Simulation summary

Within LAK ΔSCF on r2SCAN geometries, an O atom (of a hydroxyl; neighbours Ga at 1.87 Å (which has 4 O), In at 2.21 Å (6 O); H at 0.991 Å; 0.99 Å from the defect) at interstitial H (charge +1; as a hydroxyl; nearest metals Ga at 2.4 Å, Ga at 2.5 Å, In at 2.5 Å, In at 2.6 Å and Zn at 3.3 Å) in am-InGaZnO4 (remark: a learned potential made the glass; without the cell's charged background, about 0.2 eV higher per unit of positive charge) is found to have an O 1s core-level shift (CLS) from the mean O binding energy in the pristine film of 1.59 eV.